Simulation summary

Ti₂Fe₂Rh₂AlGa (space group P4̄m2) / WC / density of states within about 0.2 eV of the Fermi level: 0.136 states/eV per atom
TiCo₄Ir₃ intermetallic (space group I4/mmm), at 9 GPa / GGA-PBEsol (remark: doubtful: it relaxed to a cell whose proportions differ from the given one's by over 8%) / density of states within about 0.2 eV of the Fermi level: 1.713 states/eV per atom / spin polarisation near the Fermi level: -40.57 % / largest spin moment on one atom: 1.226 μB
RuIr₃ intermetallic (space group Pm3̄m) / LDA / density of states within about 0.2 eV of the Fermi level: 0.941 states/eV per atom / mean Fermi velocity: 6.683 10⁵ m/s
Sr6Pt2Au (space group P-31m) / LDA / density of states within about 0.2 eV of the Fermi level: 0.506 states/eV per atom
CrIrTe (chromium iridium telluride) (space group Cmcm), at 6 GPa / r²SCAN+rVV10 / density of states within about 0.2 eV of the Fermi level: 0.376 states/eV per atom
Hf₃Zr₃RuBi₂ intermetallic (space group P6̄2m) / HSE / density of states within about 0.2 eV of the Fermi level: 0.552 states/eV per atom
Co₂Cu₂Ni₃ intermetallic (space group Cm) / HISS / density of states within about 0.2 eV of the Fermi level: 0.191 states/eV per atom / spin polarisation near the Fermi level: 6.36 % / largest spin moment on one atom: 2.372 μB
Fe₇Ni intermetallic (space group Cmmm), +1.2% biaxial strain in the (001) plane / vdW-DF-C09 / density of states within about 0.2 eV of the Fermi level: 1.007 states/eV per atom / spin polarisation near the Fermi level: 18.49 % / largest spin moment on one atom: 2.380 μB